Within rVV10, Al2NP (P-3m1) is found to have a volume per atom of 12.2 Å³/atom.